Computed values

ωB97M-V//ωB97X-D3(BJ) gives gaseous Al(C2H4)(C2H5)2 a ground-state multiplicity of 2. RPBE//rev-vdW-DF2 predicts that Ta(CH3C(CH2)CH3)Cl4 adsorbed on Al-terminated Al3Ta(110) (remark: the same calculation in rev-vdW-DF2 missed its lab check; some starts fell apart, so it may be short-lived) has an E_f (vs. Ta(s), CH₄(g), HCl(g), H₂(g)) of 0.29 eV. DFT-r2SCAN predicts that a Zn atom (bonded to 4 O; 3.39 Å from the defect) at an O vacancy holding one H (charge -1; as H on metal; the missing O was bonded to 2 Ga and 1 Zn; nearest metals Ga at 1.9 Å, Zn at 2.1 Å, Ga at 2.7 Å, Ga at 3.1 Å and Zn at 3.4 Å) in glassy InGaZnO₄ (remark: such values missed their lab check; a learned potential made the glass; it may ionize in a larger cell; metals trap two of the electrons, and in HSE06 such forms are almost never as stable as charge +1) has an electric quadrupole interaction constant C_Q(⁶⁷Zn) of 26.1 MHz and an electric-field-gradient (EFG) asymmetry η of 0.43. DFT-PBEsol gives rutile-type TiO₂ with 1 Ge substituted for Ti per 8 formula units ((001) layer, 0% equibiaxial strain, C2/m monodomain, rutile aristotype axes a ≤ b, constant-strain conditions at 0 K) (remark: the same calculation in r2SCAN+rVV10 missed its lab check; undoped rutile TiO2 comes out much too soft) an average static dielectric constant of 161, a zero-frequency dielectric constant for E ⊥ film plane of 202, an a-axis static dielectric constant of 141, a static κ along the b axis of 141 and a static dielectric constant along c of 202. LAK on r2SCAN geometries gives a Zn atom (bonded to 4 O; 3.03 Å from the defect) at interstitial H (charge -1; as H on metal; nearest metals In at 2.0 Å, In at 2.0 Å, In at 2.3 Å, Zn at 3.0 Å and Zn at 3.0 Å) in amorphous mixed oxide of indium, gallium and zinc in the atomic proportions 4:2:3 (remark: such values missed their lab check; a learned potential made the glass; usually not the lowest form at this charge; includes a lasting rearrangement of the glass) an electric quadrupole interaction constant C_Q(⁶⁷Zn) of 27.4 MHz. unimolecular rate theory on r2SCAN-D4//PBE0-D3(BJ) gives gaseous WCl3 (10 Pa mixed with 100 Pa of N₂) (remark: the same calculation in ωB97M-V missed its lab check on main-group rates; a ground state's spin is unsure) a decadic logarithm of the maximum total rate coefficient for single-step unimolecular decomposition in s⁻¹ at 100 °C of -46.2, a decadic logarithm of the maximum total rate coefficient for single-step unimolecular decomposition in s⁻¹ at 200 °C of -33.7, a decadic logarithm of the maximum total rate coefficient for single-step unimolecular decomposition in s⁻¹ at 300 °C of -25.7 and a decadic logarithm of the maximum total rate coefficient for single-step unimolecular decomposition in s⁻¹ at 400 °C of -20.1. transition-state theory on ωB97M-V//r2SCAN+rVV10 gives the reaction MoF5* + H2 → MoHF4* + HF on amorphous Ta2O5 with 4.7 OH per nm², carrying the product of O-H* + MoF6 → O-MoF5* + HF (1.27 nm² cell, gas at 10 Pa) (remark: not checked against measurements; a lower path may exist; one patch of a glass that a learned potential made; the precursor's own reaction is doubtful; the slab has a lower form) an Arrhenius activation energy E_a with the adsorbed state as initial state, T = 250 °C of 1.46 eV, a decadic logarithm of the rate coefficient in s⁻¹ for reaction out of the adsorbed state at 250 °C of -4.3, a log10(k_rev/s⁻¹) at 250 °C of 8.7 and a log10 γ (γ = reaction probability per collision) at 250 °C of -17.2. B2GP-PLYP-D3(BJ)//ωB97X-D3(BJ) gives the gas-phase dissociative ionization e⁻ + SiMe3(NC4H8) → SiMe3⁺ + NC4H8 + 2 e⁻ (ligand: pyrrolidino) (remark: not checked against measurements) a 0 K thermochemical limit for the reaction of 10.21 eV. transition-state theory on optB88-vdW//r2SCAN+rVV10 gives the reaction O-H* + Ru(EtCp)2 → O-Ru(EtCp)* + EtCpH (Ru(EtCp)2 = bis(ethylcyclopentadienyl)ruthenium) at a full inhibitor layer of pivalic acid (bound by tBuCOOH + OH* → C5H9O2* + H2O; 2.8 per nm²), less one molecule per cell, on amorphous SiO₂ with 4.1×10¹⁴ OH/cm² (in-plane cell area 1.45 nm², pressure of the gas 10 Pa) (remark: not checked against measurements; an unconfirmed saddle; one patch of a glass that a learned potential made; the separated products may be too high; the slab has a lower form; with estimated vibrations) a lg(r_net / s⁻¹) per site, competing pathways excluded, T = 150 °C of -17.3, a lg(r_net / s⁻¹) per site, competing pathways excluded, T = 250 °C of -13.7 and a lg(r_net / s⁻¹) per site, competing pathways excluded, T = 350 °C of -11.3. transition-state theory on ωB97M-V//r2SCAN+rVV10 gives the reaction N-H* + Hf(NMe2)4 → N-Hf(NMe2)3* + HNMe2 (Hf(NMe2)4 = tetrakis(dimethylamido)hafnium) at a full inhibitor layer of bis(dimethylamino)dimethylsilane (bound by SiMe2(NMe2)2 + H* → SiC4H12N* + C2H7N; 2.0 per nm²) on OH- and NH-terminated β-Si₃N₄(0001) (6.0 OH/nm², 6.0 NH/nm²) (in-plane cell area 1.50 nm², pressure of the gas 10 Pa) (remark: not checked against measurements; a surface atom is drawn up, over an unknown barrier; from a constrained structure, not a true saddle; other bonds change too; the final products' energy is unknown; the slab has a lower form; with estimated vibrations) a lg(r_net / s⁻¹) per site, competing pathways excluded, T = 150 °C of -55.2, a lg(r_net / s⁻¹) per site, competing pathways excluded, T = 250 °C of -45.2 and a lg(r_net / s⁻¹) per site, competing pathways excluded, T = 350 °C of -38.4. B2GP-PLYP-D3(BJ)//ωB97X-D3(BJ) predicts that gaseous CoI (name: cobalt monoiodide) (remark: not checked against measurements; a ground state's spin is unsure) has an AEA of 0.99 eV. rev-vdW-DF2 predicts that Co(EtCp)2 adsorbed on bare Cu(111) (associative (non-dissociative) adsorption at 0.67 nm⁻²) (remark: the same calculation in r2SCAN+rVV10 missed its lab check) has an adsorbate binding energy E_b (more negative = stronger binding) of -1.55 eV. DFT-r2SCAN predicts that an O atom (bonded to 4 In; 3.60 Å from the defect) at interstitial H (charge +1; as a hydroxyl; nearest metals Zn at 2.5 Å, In at 2.7 Å, In at 2.8 Å, In at 3.2 Å and In at 3.2 Å) in amorphous mixed oxide of indium, gallium and zinc in the atomic proportions 2:1:1 (remark: not checked against measurements; a learned potential made the glass; without the cell's charged background, about 0.2 eV higher per unit of positive charge; with the core hole its sign may differ) has an O 1s BE shift (initial state only) vs. mean O BE of the defect-free film of 0.66 eV and an initial-state O 1s core-level shift (CLS) from the same atom's binding energy in the pristine structure of -0.09 eV. PBE0-D3(BJ)//ωB97X-D3(BJ) predicts that the gas-phase dissociative electron attachment e⁻ + MoOCl(NEt2) → MoO(NEt2) + Cl⁻ (remark: not checked against measurements; a ground state's spin is unsure) has a 0 K thermochemical limit for the reaction of 0.90 eV. r2SCAN+rVV10 gives HfCl4 adsorbed on wurtzite-type CoO(0001) surface with a bridging OH coverage of 5.7 nm⁻² (model of the native oxide of Co) (simulation cell cross-section 1.40 nm²) (remark: includes a rearrangement of the surface) a change in the cell's dipole moment on adsorption (positive if its positive end points outward) of -0.85 e Å, a zero-point vibrational energy correction to E_ads of 0.04 eV and an adsorption entropy from harmonic vibrational frequencies at 250 °C and 1 bar of -177 J/(mol K). ωB97M-V//r2SCAN+rVV10 predicts that SiMe3Cl adsorbed on hydroxylated monoclinic HfO2(-111), with 2.3 terminal OH, 2.3 bridging OH and 2.3 H2O per nm² (associative (non-dissociative) adsorption at 0.76 nm⁻²) (remark: not checked against measurements) has an adsorbate binding energy E_b (more negative = stronger binding) of -0.70 eV.